When the (100) surface of CsBi2F7 (Cmmm) (10.9 Å film) is calculated with DFT-HSE06, the calculated band gap is 4.8 eV.

When the TiWNi₂Si₂ (0 1 0) surface (P2₁/m) (thickness t = 3.6 Å) is calculated with HISS, the calculated band gap is 0.0 eV.

When a 2D form of TiTe₅ (Cmcm) (1L nanosheet) is calculated with HSE06+D3(BJ), the calculated band gap is 0.0 eV.

We ran DD-r2SCANH on zinc-blende BePo (F-43m) and found that its calculated band gap is 2.5 eV.

We ran r2SCAN+D3(BJ) on As₃Se₄ (C2/m) and found that its calculated band gap is 0.0 eV.

We ran DFT-HSE06 on a (100) slab of ScHfSn (~8 Å slab cut parallel to {110} of the tetragonal parent structure, with Ti occupying the outermost Sc sites) and found that its calculated band gap is 0.0 eV.

We ran r2SCAN+D3(BJ) on the Y₄HfRh₅ (1 1 0) surface (P4/mmm) (thickness t = 7.0 Å) and found that its calculated band gap is 0.0 eV.

We ran DFT-HSE06 on CoFCl (P2₁/m) and found that its calculated band gap is 4.4 eV.

When CoPtSn₈ (C222) is calculated with BLYP, the calculated band gap is 0.0 eV.

When Pd₃Cu₃Au₂ (Cmmm) is calculated with DFT-HSE06, the calculated band gap is 0.0 eV.

We ran DFT-HSE06 on TiCu₃ (P6₃/mmc) and found that its calculated band gap is 0.0 eV.

When the Mn₅Ga₆ (0 1 0) surface (Immm) (thickness t = 9.2 Å) is calculated with DFT-HSE06, the calculated band gap is 0.0 eV.